NpMg<sub>2</sub>AgO<sub>6</sub> (space group R3) / r2SCAN + SOC / VB spin splitting: 100 meV / magnitude of the conduction-band spin splitting: 37 meV
Ba<sub>4</sub>KB<sub>3</sub>N<sub>6</sub> (space group Im-3m) / r2SCAN + SOC / VB spin splitting: 0.00 meV / valence-band spin-splitting constant: 0.00 eV Å / magnitude of the conduction-band spin splitting: 0.00 meV / spin-splitting strength α in the conduction band: 0.00 eV Å
La2YNpO8 (space group P2/m) / r2SCAN + SOC / VB spin splitting: 0.00 meV / valence-band spin-splitting constant: 0.00 eV Å / magnitude of the conduction-band spin splitting: 0.00 meV / spin-splitting strength α in the conduction band: 0.00 eV Å
Ca<sub>6</sub>As<sub>2</sub>PN (space group P2<sub>1</sub>/c) / r2SCAN + SOC / VB spin splitting: 0.00 meV / valence-band spin-splitting constant: 0.00 eV Å / magnitude of the conduction-band spin splitting: 0.00 meV / spin-splitting strength α in the conduction band: 0.00 eV Å
C<sub>8</sub>H<sub>10</sub>K<sub>4</sub>O<sub>13</sub> (space group C2) / r2SCAN + SOC / VB spin splitting: 0.00 meV / magnitude of the conduction-band spin splitting: 0.00 meV
BiMgSr<sub>2</sub>Sb (space group Cmc2<sub>1</sub>) / r2SCAN + SOC / VB spin splitting: 20 meV / valence-band spin-splitting constant: 0.69 eV Å / magnitude of the conduction-band spin splitting: 0.00 meV / spin-splitting strength α in the conduction band: 0.18 eV Å
ScPSe<sub>2</sub>S<sub>2</sub> (space group P-1) / r2SCAN + SOC / VB spin splitting: 0.00 meV / valence-band spin-splitting constant: 0.00 eV Å / magnitude of the conduction-band spin splitting: 0.00 meV / spin-splitting strength α in the conduction band: 0.00 eV Å
TiYCsSe<sub>4</sub> (space group P2<sub>1</sub>/m) / r2SCAN + SOC / VB spin splitting: 0.00 meV / valence-band spin-splitting constant: 0.00 eV Å / magnitude of the conduction-band spin splitting: 0.00 meV / spin-splitting strength α in the conduction band: 0.00 eV Å
RaCl<sub>2</sub> (space group Fm-3m) / r2SCAN + SOC / VB spin splitting: 0.00 meV / valence-band spin-splitting constant: 0.00 eV Å / magnitude of the conduction-band spin splitting: 0.00 meV / spin-splitting strength α in the conduction band: 0.00 eV Å
CdLaRbTe<sub>3</sub> (space group Cmcm) / r2SCAN + SOC / VB spin splitting: 0.00 meV / valence-band spin-splitting constant: 0.00 eV Å / magnitude of the conduction-band spin splitting: 0.00 meV / spin-splitting strength α in the conduction band: 0.00 eV Å
ThSO<sub>6</sub>H<sub>2</sub> (space group Pnma) / r2SCAN + SOC / VB spin splitting: 0.00 meV / valence-band spin-splitting constant: 0.00 eV Å / magnitude of the conduction-band spin splitting: 0.00 meV / spin-splitting strength α in the conduction band: 0.00 eV Å
AgKTeBr<sub>6</sub> (space group P312) / r2SCAN + SOC / VB spin splitting: 35 meV / magnitude of the conduction-band spin splitting: 250 meV
SiAs<sub>4</sub>Se<sub>8</sub> (space group F-43m) / r2SCAN + SOC / VB spin splitting: 2 meV / valence-band spin-splitting constant: 0.09 eV Å / magnitude of the conduction-band spin splitting: 0.00 meV / spin-splitting strength α in the conduction band: 0.05 eV Å
Zn<sub>2</sub>Rb<sub>2</sub>OS<sub>2</sub> (space group C2/m) / r2SCAN + SOC / VB spin splitting: 0.00 meV / valence-band spin-splitting constant: 0.00 eV Å / magnitude of the conduction-band spin splitting: 0.00 meV / spin-splitting strength α in the conduction band: 0.00 eV Å
In<sub>2</sub>Au<sub>2</sub>SeS<sub>3</sub> (space group C2) / r2SCAN + SOC / VB spin splitting: 110 meV / magnitude of the conduction-band spin splitting: 13 meV / spin-splitting strength α in the conduction band: 0.70 eV Å
ordered Hg<sub>0.5</sub>Cd<sub>0.5</sub>I<sub>2</sub> (space group P-4m2) / r2SCAN + SOC / VB spin splitting: 5 meV / valence-band spin-splitting constant: 0.18 eV Å / magnitude of the conduction-band spin splitting: 8 meV / spin-splitting strength α in the conduction band: 0.27 eV Å
Sb<sub>2</sub>OSe<sub>2</sub> (space group C2/m) / r2SCAN + SOC / VB spin splitting: 0.00 meV / valence-band spin-splitting constant: 0.00 eV Å / magnitude of the conduction-band spin splitting: 0.00 meV / spin-splitting strength α in the conduction band: 0.00 eV Å
SrNH (space group Pnma) / r2SCAN + SOC / VB spin splitting: 0.00 meV / valence-band spin-splitting constant: 0.00 eV Å / magnitude of the conduction-band spin splitting: 0.00 meV / spin-splitting strength α in the conduction band: 0.00 eV Å
SnCdMg<sub>2</sub>Cl<sub>8</sub> (space group P2/m) / r2SCAN + SOC / VB spin splitting: 0.00 meV / valence-band spin-splitting constant: 0.00 eV Å / magnitude of the conduction-band spin splitting: 0.00 meV / spin-splitting strength α in the conduction band: 0.00 eV Å
Ba<sub>3</sub>OTe<sub>2</sub> (space group Pnma) / r2SCAN + SOC / VB spin splitting: 0.00 meV / valence-band spin-splitting constant: 0.00 eV Å / magnitude of the conduction-band spin splitting: 0.00 meV / spin-splitting strength α in the conduction band: 0.00 eV Å
PdSeO<sub>3</sub> (space group P2<sub>1</sub>/m) / r2SCAN + SOC / VB spin splitting: 0.00 meV / valence-band spin-splitting constant: 0.00 eV Å / magnitude of the conduction-band spin splitting: 0.00 meV / spin-splitting strength α in the conduction band: 0.00 eV Å
Mg5CdS6 (space group C2/m) / r2SCAN + SOC / VB spin splitting: 0.00 meV / valence-band spin-splitting constant: 0.00 eV Å / magnitude of the conduction-band spin splitting: 0.00 meV / spin-splitting strength α in the conduction band: 0.00 eV Å
BiTl<sub>3</sub>I<sub>4</sub>Br<sub>2</sub> (space group C2) / r2SCAN + SOC / VB spin splitting: 7 meV / valence-band spin-splitting constant: 0.20 eV Å / magnitude of the conduction-band spin splitting: 34 meV / spin-splitting strength α in the conduction band: 0.30 eV Å
NaRaPO4 (space group P3m1) / r2SCAN + SOC / VB spin splitting: 0.00 meV / magnitude of the conduction-band spin splitting: 0.00 meV
AlScF<sub>6</sub> (space group R-3) / r2SCAN + SOC / VB spin splitting: 0.00 meV / valence-band spin-splitting constant: 0.00 eV Å / magnitude of the conduction-band spin splitting: 0.00 meV / spin-splitting strength α in the conduction band: 0.00 eV Å
NbS2I2 (space group P-1) / r2SCAN + SOC / VB spin splitting: 0.00 meV / valence-band spin-splitting constant: 0.00 eV Å / magnitude of the conduction-band spin splitting: 0.00 meV / spin-splitting strength α in the conduction band: 0.00 eV Å
Bi<sub>2</sub>Sr<sub>4</sub>O (space group P2<sub>1</sub>/m) / r2SCAN + SOC / VB spin splitting: 0.00 meV / valence-band spin-splitting constant: 0.00 eV Å / magnitude of the conduction-band spin splitting: 0.00 meV / spin-splitting strength α in the conduction band: 0.00 eV Å
K<sub>5</sub>NpO<sub>8</sub> (space group I-4) / r2SCAN + SOC / VB spin splitting: 5 meV / magnitude of the conduction-band spin splitting: 21 meV
beta-LaSc<sub>3</sub>B<sub>4</sub>O<sub>12</sub> (space group R32) / r2SCAN + SOC / VB spin splitting: 0.00 meV / magnitude of the conduction-band spin splitting: 10 meV
In<sub>5</sub>AgSe<sub>4</sub>S<sub>4</sub> (space group P-42m) / r2SCAN + SOC / VB spin splitting: 0.00 meV / magnitude of the conduction-band spin splitting: 0.00 meV
Rb2PdPt2S4 (space group Fmmm) / r2SCAN + SOC / VB spin splitting: 0.00 meV / valence-band spin-splitting constant: 0.00 eV Å / magnitude of the conduction-band spin splitting: 0.00 meV / spin-splitting strength α in the conduction band: 0.00 eV Å
C<sub>5</sub>H<sub>11</sub>ClN<sub>4</sub>O (space group P2<sub>1</sub>) / r2SCAN + SOC / VB spin splitting: 0.00 meV / magnitude of the conduction-band spin splitting: 0.00 meV